Computed values

Task: estimate the PET-OMat-S (machine-learned potential) result for In3Al2BP3Sb3 [P31m].
Answer: shear modulus (Hill average) 32.28 GPa, Young's modulus (Hill average) 81.74 GPa, highest zone-centre vibration of the computed cell 602.1 cm⁻¹, energy of mixing from InAlPSb and InBPSb in the P3m1 structure -13.91 meV/atom, Poisson's ratio (Hill average) 0.266 and Vickers hardness (empirical estimate) 4.875 GPa

Task: estimate the LDA result for HfW3Al2C2 [P3m1].
Answer: lattice constant a 3.035 Å and lattice constant c 13.56 Å